DFT results

Compound, Space group, Functional, Remark, Energy of mixing from Bi4Se3O4 and As4Se3O4 in the Amm2 structure [meV/atom]
Bi2As2Se3O4, Amm2, SCAN+rVV10, doubtful: it includes the strain energy of another functional's geometry, 22.83